* gaseous YBr2(NH2), name: amidodibromoyttrium: binary-encounter-Bethe (BEB) theory on G0W0 levels//ωB97X-D3(BJ) (remark: not checked against measurements) total electron-impact ionization cross section at 100 eV 15.2 Å², total electron-impact ionization cross section at 200 eV 11.6 Å², total electron-impact ionization cross section at 500 eV 6.55 Å², total electron-impact ionization cross section at 1000 eV 3.92 Å²
* gaseous B(iPr)Cl2, name: dichloro(isopropyl)borane: binary-encounter-Bethe (BEB) theory on G0W0 levels//ωB97X-D3(BJ) (remark: not checked against measurements) total electron-impact ionization cross section at 100 eV 16.6 Å², total electron-impact ionization cross section at 200 eV 12.9 Å², total electron-impact ionization cross section at 500 eV 7.43 Å², total electron-impact ionization cross section at 1000 eV 4.47 Å²
* gaseous AlCl2(OSiH3), name: dichloro(siloxo)aluminium: binary-encounter-Bethe (BEB) theory on G0W0 levels//ωB97X-D3(BJ) (remark: not checked against measurements) total electron-impact ionization cross section at 100 eV 14.0 Å², total electron-impact ionization cross section at 200 eV 10.9 Å², total electron-impact ionization cross section at 500 eV 6.26 Å², total electron-impact ionization cross section at 1000 eV 3.76 Å²
* gaseous BeI2, name: beryllium diiodide: binary-encounter-Bethe (BEB) theory on G0W0 levels//ωB97X-D3(BJ) (remark: not checked against measurements) total electron-impact ionization cross section at 100 eV 11.2 Å², total electron-impact ionization cross section at 200 eV 8.00 Å², total electron-impact ionization cross section at 500 eV 4.35 Å², total electron-impact ionization cross section at 1000 eV 2.55 Å²
* gaseous ZnHBr, name: bromohydridozinc: binary-encounter-Bethe (BEB) theory on G0W0 levels//ωB97X-D3(BJ) (remark: not checked against measurements) total electron-impact ionization cross section at 100 eV 7.42 Å², total electron-impact ionization cross section at 200 eV 6.02 Å², total electron-impact ionization cross section at 500 eV 3.78 Å², total electron-impact ionization cross section at 1000 eV 2.40 Å²